{"compound": "monoclinic Cu2MnO5", "space_group": "No. 12", "system": "neutral Cu-site vacancy (4-fold site), 32-atom cell", "method": "HSE", "density of states within about 0.4 eV of the Fermi level [states/eV per atom]": 0.082, "spin polarisation near the Fermi level [%]": -58.89, "net spin moment of the cell [μB]": 7, "largest spin moment on one atom [μB]": 0.854}
{"compound": "V6MnIn", "space_group": "Pm-3", "method": "HSE12s", "density of states within about 0.4 eV of the Fermi level [states/eV per atom]": 0.809}
{"compound": "tetragonal Al4Cu3AgLa2", "space_group": "No. 115", "system": "neutral antisite La on the Al sublattice (site 1 of 3), 30-atom cell", "method": "GGA-PBEsol", "density of states within about 0.4 eV of the Fermi level [states/eV per atom]": 0.624}
{"compound": "monoclinic Pd4La3Ca3", "space_group": "No. 5", "system": "neutral La-site vacancy (site 1 of 2), 30-atom cell", "method": "r²SCAN", "density of states within about 0.4 eV of the Fermi level [states/eV per atom]": 0.624}
{"compound": "triclinic Zr4N3", "space_group": "No. 2", "system": "Mo atom occupying a Zr lattice site (5-fold site), 1 in 16", "method": "r²SCAN", "density of states within about 0.4 eV of the Fermi level [states/eV per atom]": 0.409}
{"compound": "cubic AlTi3C", "space_group": "No. 221", "method": "vdW-DF2", "density of states within about 0.4 eV of the Fermi level [states/eV per atom]": 0.790}
{"compound": "fluorite-type Sn2Pt", "system": "In atom occupying a Pt lattice site, 1 in 8", "method": "OFR2", "remark": "doubtful", "density of states within about 0.4 eV of the Fermi level [states/eV per atom]": 0.470}
{"compound": "rhombohedral AuPd3P8", "space_group": "No. 148", "system": "S atom occupying a P lattice site (next to 1 P and 3 Pd), 12.5% S", "method": "HSE", "density of states within about 0.4 eV of the Fermi level [states/eV per atom]": 0.298}
{"compound": "Ni3Cu4", "space_group": "I4/mmm", "method": "BEEF-vdW", "density of states within about 0.4 eV of the Fermi level [states/eV per atom]": 0.920, "spin polarisation near the Fermi level [%]": -26.32, "largest spin moment on one atom [μB]": 0.413}
{"compound": "Hf2MnB2", "space_group": "P4/mbm", "system": "Re substituting for Mn, 1 in 6", "method": "HSE", "density of states within about 0.4 eV of the Fermi level [states/eV per atom]": 0.250}
{"compound": "In3Se4", "space_group": "R-3m", "system": "Ir substituting for In (6-fold site), 1 in 12", "method": "HSEsol", "density of states within about 0.4 eV of the Fermi level [states/eV per atom]": 0.202}
{"compound": "Ti2PtPdGa2", "space_group": "P-6m2", "system": "Hg substituting for Ga (next to 3 Pd, 2 Pt and 6 Ti), 25% Hg", "method": "GGA-PBEsol", "density of states within about 0.4 eV of the Fermi level [states/eV per atom]": 0.620}
{"compound": "hexagonal ZrHfSbAs", "space_group": "No. 186", "system": "Nb atom occupying a Zr lattice site, 1 in 8", "method": "DFT-LDA", "density of states within about 0.4 eV of the Fermi level [states/eV per atom]": 0.316}
{"compound": "Pt9AgCu2", "space_group": "P4/mmm", "system": "neutral Ag-on-Pt antisite (site 4 of 4), 48-atom cell", "method": "r2SCAN+SOC", "density of states within about 0.4 eV of the Fermi level [states/eV per atom]": 0.828}
{"compound": "trigonal Ge9Si2C", "space_group": "No. 156", "system": "Bi atom occupying a Si lattice site (site 2 of 2), 1 in 6", "method": "GGA-PBEsol", "density of states within about 0.4 eV of the Fermi level [states/eV per atom]": 0.158}
{"compound": "hexagonal RuUSb", "space_group": "No. 189", "system": "Ir atom occupying a Ru lattice site (next to 3 Sb and 6 U), 1 in 9", "method": "GGA-PBEsol", "density of states within about 0.4 eV of the Fermi level [states/eV per atom]": 1.939, "spin polarisation near the Fermi level [%]": 70.70, "net spin moment of the cell [μB]": 19.51, "largest spin moment on one atom [μB]": 1.912}
{"compound": "Ge4Si11C", "space_group": "Cm", "system": "neutral Si vacancy (site 4 of 11), 32-atom cell", "method": "DFT-LDA", "density of states within about 0.4 eV of the Fermi level [states/eV per atom]": 0.171}
{"compound": "orthorhombic MoWGeSi3", "space_group": "No. 63", "method": "OFR2", "density of states within about 0.4 eV of the Fermi level [states/eV per atom]": 0.138}
{"compound": "cubic TaHfK2O6", "space_group": "No. 225", "system": "La atom occupying a K lattice site, 1 in 8", "method": "GGA-PBEsol", "density of states within about 0.4 eV of the Fermi level [states/eV per atom]": 0.371}
{"compound": "trigonal MoV5", "space_group": "No. 164", "system": "Hf atom occupying a vanadium lattice site (site 1 of 3), 1 in 30", "method": "r²SCAN", "density of states within about 0.4 eV of the Fermi level [states/eV per atom]": 1.333}
{"compound": "orthorhombic CuPS", "space_group": "No. 62", "method": "GGA-PBEsol", "density of states within about 0.4 eV of the Fermi level [states/eV per atom]": 0.124}
{"compound": "cubic CdMn7O12", "space_group": "No. 204", "method": "SOGGA", "density of states within about 0.4 eV of the Fermi level [states/eV per atom]": 0.294, "spin polarisation near the Fermi level [%]": 16.26, "largest spin moment on one atom [μB]": 3.739}
{"compound": "hexagonal RuY8", "space_group": "No. 189", "system": "neutral Y-site vacancy (14-fold site), 27-atom cell", "method": "r2SCAN+D3(BJ)-ATM+SOC", "density of states within about 0.4 eV of the Fermi level [states/eV per atom]": 1.224}
{"compound": "Pd2Te3", "space_group": "R-3m", "system": "neutral Pd interstitial, 35-atom cell", "method": "GGA-PBEsol", "density of states within about 0.4 eV of the Fermi level [states/eV per atom]": 0.523}